Simulation summary

Formula, Space group, System, Theory, Remark, Phonon frequency at 50% of cumulative κ_lat (grain size 100 nm) [cm-1], Phonon frequency at 90% of cumulative κ_lat (grain size 100 nm) [cm-1]
CeMg2H7, P41212, T = 300 K, r2SCAN, -, 73, 204
CaNiRuO6, C2, at 600 K, r2SCAN+U, -, 78, 196
ordered Mg0.5Cd0.5GeP2, I-4, T = 600 K, r2SCAN, -, 57, 155
AgCuHgGeSe4, I-4, T = 300 K, r2SCAN+rVV10, -, 32, 97
NiSnO3, R3c, T = 600 K, r2SCAN+U, -, 97, 240
Na2ReO3, P63/mcm, T = 600 K, r2SCAN, -, 56, 759
ordered Mg0.5Zn0.5Se0.5S0.5, R3m, T = 600 K, r2SCAN, -, 70, 154
AgZnInSe3, Cm, T = 300 K, r2SCAN+rVV10, -, 44, 99
CeOs4B4, P42/n, T = 600 K, r2SCAN, -, 86, 174
cubic BaSnO3, Pm-3m, at 600 K, r2SCAN, -, 134, 310
SrBiO3, R3, T = 300 K, r2SCAN, -, 49, 136
K2PdBrCl3, Amm2, T = 300 K, r2SCAN+rVV10, -, 37, 104
polar LiOsO3, -, T = 300 K, r2SCAN, -, 101, 292
SrMnSn, P4/nmm, T = 300 K, r2SCAN, -, 61, 116
ordered Ba0.5Sr0.5S, R-3m, T = 600 K, r2SCAN+rVV10, -, 64, 133
FeAs2O6, C2/m, T = 600 K, r2SCAN+U, -, 121, 411
BaGd2ZnO5, Pnma, T = 300 K, r2SCAN, -, 56, 235
Cs2CoFeS4, Fddd, T = 300 K, r2SCAN+rVV10, "These force constants put the top of the spectrum at 387 cm⁻¹, where frozen waves give 444, so the fit is doubtful", 46, 171
Gd7CoI12, P1, T = 300 K, r2SCAN+rVV10, -, 24, 64
Cd2Ge2As3P, C2, at 300 K, r2SCAN+rVV10, -, 53, 124
Cd2Os(CN)6, P-31m, T = 300 K, r2SCAN, -, 46, 125
Ag2ScAlO4, P-3m1, at 600 K, r2SCAN, -, 148, 361
Hf5Si4, P41212, T = 600 K, r2SCAN, -, 60, 85
Pr4Si3S12, R3c, T = 600 K, r2SCAN, -, 41, 151
La3AlVS7, P63, T = 600 K, r2SCAN, -, 46, 138
Li4NCl, R-3m, T = 300 K, r2SCAN, -, 117, 342
Ba3Ru2O9, R-3c, T = 600 K, r2SCAN, -, 45, 208
SrSnSi3O9, P-6c2, T = 300 K, r2SCAN, -, 83, 320
CdSe, P63/m, T = 300 K, r2SCAN+rVV10, -, 27, 101
K2Ni(CO3)2·4H2O, P21/c, T = 300 K, r2SCAN+U+rVV10, -, 48, 159
RhSbSe4, C2/m, T = 600 K, r2SCAN+rVV10, -, 68, 120
Ni2ScSbO6, R3, T = 300 K, r2SCAN+U, -, 101, 221